First-principles data

1. formation of W((CH3)3CN)* and O* from WO((CH3)3CN)* on the (110) surface of tungsten: rev-vdW-DF2 (remark: the saddle has no imaginary mode on a rigid slab; the barrier may be too low, as DFT didn't follow the whole path) W-O bond length in the transition state (breaking bond) 3.18 angstrom, q_ads(TS), net Bader charge -1.93 e, zero-point energy correction to the forward activation energy -0.03 eV